DFT results

| compound | space group | system | functional | remark | ¹⁷⁷Hf isotropic hyperfine parameter a_iso [MHz] | dipolar ¹⁷⁷Hf hyperfine coupling constant T (A∥ = a_iso + 2T) [MHz] |
|---|---|---|---|---|---|---|
| monoclinic hafnia | P21/c, no. 14 | complex formed by Hf-site Ti and Hf-site Sc, charge 0, spin 1/2, about C1 symmetry, nucleus: Hf with 7 O at 2.05 to 2.23 Å, 2.23 Å from the atom with the most spin | PBEsol on HSE06 geometries | a lower, rearranged state exists; the isotropic part lacks core polarization | -11.8 | -0.30 |